Within r2SCAN+rVV10, the rhombohedral Pa3RbO8(0001) surface in R-3m, No. 166 is found to have a surface energy σ of 0.7 J/m². Within r²SCAN, cubic Zr4Ge3 in I-43d, No. 220 is found to have a density ρ of 6.98 g cm⁻³, a signed distance to the hull of all other phases (positive above) of 66 meV/atom, an E_coh per atom of 5.76 eV atom⁻¹ and a DOS at the Fermi level of 0.72 per eV per atom. monoclinic ReCuAgCl6 in P21, No. 4 was studied in r2SCAN+rVV10, where its ΔH_f equals -0.8 eV atom⁻¹. Within r²SCAN, the orthorhombic Al5Re3Sm4(011) surface in Amm2, No. 38 is found to have a surface energy σ of 1.4 J/m². tetragonal BiLaO in P4/nmm, No. 129 was studied in r2SCAN+rVV10, where its ΔH_f equals -2.4 eV atom⁻¹. Within r2SCAN+rVV10, tetragonal MgPb2CaTe2O12 in I41md, No. 109 is found to have a bulk modulus K of 148 GPa. tetragonal Al2GaV in I-4m2, No. 119 was studied in r2SCAN+rVV10, where its shear modulus equals 109 GPa and its Young's modulus E equals 258 GPa. Within r2SCAN+rVV10, Rb2RuBr6 in Fm-3m is found to have a mean specific surface energy of the Wulff polyhedron of 0.17 J/m², an equilibrium crystal shape (ECS) flatness of 1, an elongation ratio of the Wulff shape of 1 and an energy of formation of a 5 nm nanocrystal of -1.121 eV atom⁻¹. the tetragonal InBa2As2F(001) surface in I-42d, No. 122 was studied in r2SCAN+rVV10, where its valence band maximum below the vacuum level equals 3.5 eV. hexagonal V2CN in P63/mmc, No. 194 was studied in r²SCAN (remark: the magnetic order is undecided), where its magnetic moment per atom equals 0.2 μ_B/atom. Within r²SCAN, triclinic Ta4Mg5O15 in P1, No. 1 is found to have a ΔH_f of -3.1 eV atom⁻¹. CdI2-type anhydrous magnesium chloride was studied in r2SCAN+rVV10, where its density ρ equals 2.40 g cm⁻³, its signed distance to the hull of all other phases (positive above) equals -1444 meV/atom and its E_coh per atom equals 3.69 eV atom⁻¹. In the lab, MgCl2 (R-3m) shows a density of 2.316 g/cm³ (293 K) and a cohesive energy of 3.54 eV per atom (heats of formation). trigonal CaLi2O2 in P-3m1, No. 164 was studied in r²SCAN, where its density ρ equals 2.74 g cm⁻³, its signed distance to the hull of all other phases (positive above) equals 26 meV/atom and its E_coh per atom equals 4.63 eV atom⁻¹. triclinic InTlZn7Ge7As16 in P1, No. 1 was studied in HSE06, where its average volume per atom equals 24 Å3/atom. Within HSE06, rhombohedral V6LiO7 in R-3, No. 148 is found to have a calculated energy band gap of 0.8 eV. Within r2SCAN+rVV10, orthorhombic PaNa2I6 in Pnnm, No. 58 (remark: the magnetic order is undecided) is found to have a magnetic moment per atom of 0.1 μ_B/atom.